First-principles data

We ran r²SCAN on C14 TaCo₂ and found that its DOS near E_F (about ±0.4 eV) is 1.341 states/eV per atom.
We ran LDA on the (10-10) facet of wurtzite GaN (thickness t = 11.0 Å) and found that its VBM depth below vacuum is 6.06 eV. Experiment gives GaN (P63mc) an ionisation energy of 7.5 eV (p-type; sum of electron affinity and band gap).
When In₅GaPSb₅ (Cm, No. 8) is calculated with WC, the volume per atom is 32.4 Å3/atom.
We ran GGA-PBE on the (010) facet of IrCu₃Al₅ (Imm2, No. 44) (thickness t = 19.5 Å) (remark: doubtful: the k-mesh, or the interpolation on it, may be too coarse) and found that its DOS near E_F (about ±0.2 eV) is 0.368 states/eV per atom.
We ran GGA-PBE on the (010) facet of Fe₂GaN₃ (Imm2, No. 44) (thickness t = 18.9 Å) (remark: doubtful) and found that its specific surface energy is 1.37 J/m².
When Nb₆PtAu (Pm-3, No. 200) is calculated with GGA-PBEsol, the bulk elastic modulus is 216 GPa.
We ran GGA-PBEsol on the (11-20) facet of ordered InP₀.₈Sb₀.₂ (R3m, No. 160) (thickness t = 4.2 Å) and found that its specific surface energy is 0.47 J/m².
When a neutral Y-on-Sc antisite (site 1 of 2) in Y2Sc3N5 (C2/m) (30-atom cell) is calculated with GGA-PBE, the computed occupied-unoccupied gap is 0.000 eV.
We ran PET-MAD-S 1.6 (machine-learned potential) on a neutral Ge-on-Si antisite defect (next to 3 Ge and 1 Sn) in ordered Sn₀.₁Ge₀.₇Si₀.₂ (Cm, No. 8) (40-atom cell, chemical potentials of the pure elements) and found that its energy of formation is -0.13 eV.
When the (001) facet of ordered Zr₀.₅Ti₀.₅O₂ (C2/m, No. 12) (thickness t = 14.5 Å) is calculated with GGA-PBEsol, the specific surface energy is 0.86 J/m².
We ran r²SCAN on a two-dimensional structure of β-GaSe (P6₃/mmc, No. 194) (3 ML) and found that its conduction band minimum below the vacuum level is 3.85 eV. In experiments on GaSe (phase not stated), the electron affinity is 3.35 eV.
When the (0001) facet of ordered Si₀.₅Ge₀.₅ (P6₃/mmc, No. 194) (12.8 Å thick hydrogen-passivated film) is calculated with GGA-PBEsol, the conduction band minimum below the vacuum level is 3.64 eV.
When the (110) facet of B1 ZnO (thickness t = 6.1 Å) is calculated with GGA-PBEsol (remark: doubtful: it includes the strain energy of another functional's geometry), the specific surface energy is 1.51 J/m².
We ran GGA-PBEsol on ordered PbTe₀.₅Se₀.₅ (P4/mmm, No. 123) and found that its density ρ is 8.318 g/cm3, its mean NN distance is 3.140 Å, its average distance from Se to its 6 nearest neighbors is 3.141 Å and its average distance from Te to its 6 nearest neighbors is 3.141 Å.
We ran LDA on Sn₂Ge₂AsS₂Cl (Pm, No. 6) and found that its formation energy is -0.37 eV per atom.
When Sn2S3Te (R-3m) is calculated with GGA-PBEsol, the length of lattice vector a is 7.727 Å and the unit-cell parameter c is 17.77 Å.
When Zr₃S₄Se₂ (C2/m, No. 12) is calculated with PBE+D3(BJ), the directional harmonic mean hole mass ⟨1/m_h*⟩⁻¹ is 0.560 mₑ.
When tetragonal BiOBr (P4/nmm) is calculated with r²SCAN (remark: doubtful: it includes the strain energy of another functional's geometry), the formation energy is -1.32 eV per atom. As measured, BiOBr (P4/nmm) has a formation enthalpy of -297 kJ/mol, or -1.03 eV/atom.
When the (100) facet of Te₂Se (C2, No. 5) (thickness t = 7.2 Å) is calculated with HSE03 (remark: doubtful: the k-points may have missed a band edge, or a crossing of bands), the computed energy gap is 1.20 eV.
When the (11-20) facet of ordered Cd₀.₅Hg₀.₅S₀.₅Se₀.₅ (P3m1, No. 156) (thickness t = 4.2 Å) is calculated with r²SCAN, the specific surface energy is 0.23 J/m².
When the (111) surface of δ-TiH2 (Fm-3m) (10.2 Å film) is calculated with GGA-PBE, the DOS near E_F (about ±0.2 eV) is 0.749 states/eV per atom.
When a sheet of ZrSSe (R3m) (3 layers) is calculated with LDA (remark: doubtful), the conduction band minimum below the vacuum level is 5.88 eV.
We ran r²SCAN on the (0001) facet of Tl₆TeO₆ (R-3, No. 148) (thickness t = 3.7 Å) (remark: doubtful: it includes the strain energy of another functional's geometry) and found that its specific surface energy is 0.12 J/m².
When the (010) surface of Ni2GeSi (Pmn21) (10.7 Å film) is calculated with GGA-PBE, the specific surface energy is 1.63 J/m².